InGaZnO₄ (amorphous, low density, 4.75 g/cm³), O atom (bonded to 1 Ga and 2 Zn; to 1 In, 1 Ga and 2 Zn without the defect; 3.02 Å from the defect) at an O vacancy (charge 0; the missing O was bonded to 1 In and 2 Zn; nearest metals In at 2.0 Å, Zn at 2.2 Å, Zn at 2.6 Å, Ga at 3.1 Å and Ga at 3.3 Å); HSE06 on r2SCAN geometries (remark: such values missed their lab check; a learned potential made the glass; includes a lasting rearrangement of the glass); C_Q(¹⁷O): 4.08 MHz